First-principles data

compound & symmetry & system & functional & result \\
\hline
GeSiO$_4$ & P-3m1 & - & rigid-ion Morse (force field) & volume 18.9 Å³/atom \\
MoSeTe & - & ultrathin sheet & HSE06 & calculated smallest direct gap 1.806 eV \\
Al$_6$TaTi & Cmmm & +3% biaxial strain in the (001) plane & LDA & volume 16.0 Å³/atom \\
GaIn$_2$Se$_2$S & - & ultrathin sheet & PBEsol & lattice constant a 3.847 Å; lattice constant b 20.02 Å; mean distance to the nearest neighbour 2.513 Å; height between the outermost atoms 5.253 Å; shortest distance from In to its first shell of neighbours 2.543 Å; longest distance from In to its first shell of neighbours 2.765 Å \\